Computed values

According to PET-MAD-S 1.6 (machine-learned potential), orthorhombic SnPb₂S₃ (space group Immm, orthorhombic) ((001) plane strained biaxially by +4.5%) has a strain energy of 29.08 meV per atom and an average in-plane stress (tensile positive) of 3.794 GPa. At the GGA-PBEsol level, alpha-GeTe (space group R3m) (+1.6% biaxial strain in the (11-20) plane, other dimensions held) shows a strain energy of 4.058 meV per atom and an average in-plane stress (tensile positive) of 1.564 GPa. At the GGA-PBEsol level, rhombohedral Sc₂InAlN₄ (space group R-3m, rhombohedral) ((0001) plane strained biaxially by -1.2%) shows a strain energy of 5.106 meV per atom and an average in-plane stress (tensile positive) of -6.176 GPa. At the GGA-PBEsol level, AlAsO4 (space group I-4) (-3% uniaxial strain along [001], other dimensions held) shows a strain energy of 2.573 meV per atom and a uniaxial stress (tension positive) of -1.299 GPa. At the EAM (force field) level, orthorhombic WMo (space group Cmme, orthorhombic) ((001) plane strained biaxially by +1.5%) shows a strain energy of 10.71 meV per atom and an average in-plane stress (tensile positive) of 7.043 GPa. According to rigid-ion Morse (force field), monoclinic ZrGeSi₂O₈ (space group C2, monoclinic) (-4.5% biaxial strain in (100), no Poisson relaxation) has a strain energy of 2.812 meV per atom and an average in-plane stress (tensile positive) of -0.707 GPa. According to MACE-MPA-0 (machine-learned potential), tetragonal FePd₂PtNi₄ (space group P4mm, tetragonal) (+2.25% axial strain in the [001] direction) has a strain energy of 2.795 meV per atom and a uniaxial stress (tension positive) of 3.180 GPa. According to PET-OMAD-S+D3(BJ) (machine-learned potential), tetragonal Mg₂SnSiN₄ (space group I-4, tetragonal) (-0.8% axial strain in the [001] direction) has a strain energy of 0.097 meV per atom and a uniaxial stress (tension positive) of -0.318 GPa. At the PET-OMat-S (machine-learned potential) level, monoclinic LiBaB₃S₆ (space group Cc, monoclinic) (+3% biaxial strain in (001), no Poisson relaxation) shows a strain energy of 7.599 meV per atom and an average in-plane stress (tensile positive) of 1.585 GPa. At the LDA level, rhombohedral Ge₅SiN₈ (space group R-3m, rhombohedral) (-3.6% axial strain in the [1-100] direction) shows a strain energy of 19.48 meV per atom and a uniaxial stress (tension positive) of -18.67 GPa. According to GGA-PBE, Cu2CdSnO4 (space group C2/m) (+0.75% biaxial strain in the (001) plane) has a strain energy of 0.867 meV per atom and an average in-plane stress (tensile positive) of 1.557 GPa. According to SevenNet-0 (machine-learned potential), orthorhombic SnSi₁₁ (space group C222, orthorhombic) ((001) plane strained biaxially by +1.6%) has a strain energy of 3.029 meV per atom and an average in-plane stress (tensile positive) of 1.818 GPa.